First-principles data

Task: estimate the r2SCAN+rVV10 result for the (11-1) surface of C8H10BaN2O7 (space group C2/c) (ending in H2O (out of CH4O2N) over CH, C (out of CO), O (out of CO), H, BaCO, CH2ON (out of CH4O2N) and CON).
Answer: E_SS − E_V (filled surface states) 0.50 eV and azimuthally averaged tensile surface stress 0.3 N/m

Task: estimate the r²SCAN result for the (131) surface of V5B6 (space group Cmmm) (ending in B over V2B2).
Answer: γ_surf 3.21 J m-2

Task: estimate the r²SCAN result for a substitutionally disordered alloy of Y0.125Gd0.875TaO4 (space group C2/c, monoclinic).
Answer: mean abs. μ_spin in Gd spheres 6.87 Bohr magnetons

Task: estimate the HSE06 result for monoclinic Sc2GeO5(001) (space group C2/c, monoclinic) (terminated by GeO over Sc, from the bulk band edges).
Answer: ionization potential (IP) 7.29 eV

Q: What does r²SCAN give for monoclinic CaLaAl3O7(001) (space group P2_1, monoclinic) (terminated by O over LaAlO, from the bulk band edges)?
A: The ionization potential (IP) is 7.13 eV.

Task: estimate the r²SCAN result for tetragonal LaRu2As2(101) (space group I4/mmm, tetragonal) (terminated by As over Ru).
Answer: γ_surf 1.37 J m-2

Q: What does CCSD(T) embedded in RPA+ give for migration of the tantalum interstitial in diamond-cubic silicon (1+ charge state, unpaired electrons: 2) (remark: The program warned of embedding_orbital_count_uncertain)?
A: The barrier to long-range migration in 3D is 2.64 eV.

Task: estimate the r2SCAN+rVV10 result for hexagonal Te2Se(11-20) (space group P6_3mc, hexagonal) (terminated by Te2Se over Te2Se, from the bulk band edges).
Answer: ionization potential (IP) 5.25 eV